PBEsol predicts that a monoclinic GeSi2C2Sn(010) slab [Cm, no. 8] (d_slab = 3.4 Å) has a CBM depth below vacuum of 3.75 eV.